Calculations on AgIn (P-6m2) with DFT-PBEsol yield a DOS within ~0.2 eV of EF of 0.283 states/eV per atom and a Fermi velocity averaged over the Fermi surface of 11.26 10⁵ m/s.

Calculations on the (10-11) surface of rhombohedral Bi (R-3m) (15.1 Å film) with DFT-PBE (remark: doubtful) yield a DOS within ~0.2 eV of EF of 0.219 states/eV per atom.

With DFT-PBEsol, we obtain for the (001) facet of Al5Ni (P2/m) (19.4 Å thin film) (remark: doubtful: the cells may differ in a second way, such as a distortion that only some of them made, so their differences needn't come from the stated change) a DOS within ~0.2 eV of EF of 0.392 states/eV per atom.

With DFT-PBEsol, we obtain for AgCu2Sn (P21/m) a DOS within ~0.2 eV of EF of 0.280 states/eV per atom.

With rev-vdW-DF2, we obtain for ordered W0.25Mo0.75 (C2/m) a DOS within ~0.2 eV of EF of 0.562 states/eV per atom.

With WC, we obtain for HfCoNiSi2 (C2/m) a DOS within ~0.2 eV of EF of 0.715 states/eV per atom.

Calculations on a (0001)-oriented slab of Mn3Sn (thickness ~8 Å, Ti replacing the outermost Mn atoms) with DFT-r2SCAN yield a DOS within ~0.2 eV of EF of 0.799 states/eV per atom, a spin polarisation of the electronic states near the Fermi level of 1.20 % and a largest single-site spin moment (m_max) of 2.706 μB.

With DFT-PBE, we obtain for CaCu2Sb2Sr (P-3m1) (remark: doubtful) a DOS within ~0.2 eV of EF of 0.066 states/eV per atom.

With DFT-PBE, we obtain for PtSi2Ti (Pmn21) a DOS within ~0.2 eV of EF of 0.425 states/eV per atom.

With revPBE, we obtain for the (110) facet of β-AgLi (Pm-3m) (11.2 Å thin film) (remark: doubtful) a DOS within ~0.2 eV of EF of 0.304 states/eV per atom.

Calculations on AsGa3Sb2 (P3m1) with DFT-PBE (remark: doubtful) yield a DOS within ~0.2 eV of EF of 0.038 states/eV per atom.

Calculations on the (0001) facet of Co3Ru (P63/mmc) (6.0 Å thin film) with DFT-PBEsol (remark: doubtful) yield a DOS within ~0.2 eV of EF of 1.731 states/eV per atom.

Calculations on the (100) facet of CNNb2 (Imm2) (7.5 Å thin film) with DFT-PBE (remark: doubtful: the average over energy may be far from the value at the Fermi level itself, and can even change the other way) yield a DOS within ~0.2 eV of EF of 0.722 states/eV per atom.

With DFT (LDA), we obtain for the (010) facet of CoCuGeSi (Pmn21) (5.6 Å thin film) a DOS within ~0.2 eV of EF of 0.732 states/eV per atom.

Calculations on the (100) facet of AuCuIn4 (I422) (10.2 Å thin film) with DFT-PBEsol (remark: doubtful) yield a DOS within ~0.2 eV of EF of 0.505 states/eV per atom.

With DFT-PBE, we obtain for the (0001) facet of AgAl (R-3m) (9.0 Å thin film) (remark: doubtful) a DOS within ~0.2 eV of EF of 0.353 states/eV per atom.

With revPBE, we obtain for ordered W0.5Mo0.5Si2 (C2/m) a DOS within ~0.2 eV of EF of 0.085 states/eV per atom.

With DFT-PBEsol, we obtain for the (010) surface of InGaSb2 (Cm) (5.7 Å film) a DOS within ~0.2 eV of EF of 0.387 states/eV per atom.

With DFT (LDA), we obtain for the (100) facet of Ag3Sn (Pmmn) (9.5 Å thin film) a DOS within ~0.2 eV of EF of 0.239 states/eV per atom.

With DFT-r2SCAN, we obtain for the (010) surface of WRuO4 (Cmmm) (13.7 Å film) a DOS within ~0.2 eV of EF of 0.393 states/eV per atom.

With DFT-PBEsol, we obtain for a (001)-oriented slab of Si2Ti (around 8 Å in thickness) a DOS within ~0.2 eV of EF of 0.744 states/eV per atom.

With WC, we obtain for the (001) surface of CrB-type CaSi (Cmcm) (9.7 Å film) (remark: doubtful) a DOS within ~0.2 eV of EF of 0.253 states/eV per atom.

Calculations on a two-dimensional structure of CdNiTe4Ti (R3m) (N = 2 layers) with rev-vdW-DF2 yield a DOS within ~0.2 eV of EF of 0.780 states/eV per atom.

With rev-vdW-DF2, we obtain for MnP-type PdSn a DOS within ~0.2 eV of EF of 0.240 states/eV per atom.

Calculations on the (001) facet of BCo (Pnma) (7.8 Å thin film) with DFT (LDA) yield a DOS within ~0.2 eV of EF of 0.750 states/eV per atom.

Calculations on NbSSe (P63mc) with PBE+D3(BJ) yield a DOS within ~0.2 eV of EF of 0.905 states/eV per atom.

With DFT (LDA), we obtain for the (11-20) facet of HfN2W (P-6m2) (8.8 Å thin film) a DOS within ~0.2 eV of EF of 0.463 states/eV per atom.

Calculations on the (110) facet of C2TaV (P4/mmm) (10.8 Å thin film) with DFT-PBEsol yield a DOS within ~0.2 eV of EF of 0.518 states/eV per atom.

With DFT (LDA), we obtain for a (10-10)-oriented slab of NNb (thickness ~8 Å, Hf replacing the outermost Nb atoms) a DOS within ~0.2 eV of EF of 0.411 states/eV per atom.

Calculations on C2I2LaY (Cm) with WC yield a DOS within ~0.2 eV of EF of 0.292 states/eV per atom.

Calculations on the (110) surface of WMo4 (I4/m) (9.9 Å film) with DFT-r2SCAN yield a DOS within ~0.2 eV of EF of 0.680 states/eV per atom.

With DFT (LDA), we obtain for the (111) facet of L12 NiPt3 (9.0 Å thin film) (remark: not the ground state) a DOS within ~0.2 eV of EF of 1.818 states/eV per atom, a spin polarisation of the electronic states near the Fermi level of -42.53 % and a largest single-site spin moment (m_max) of 0.766 μB.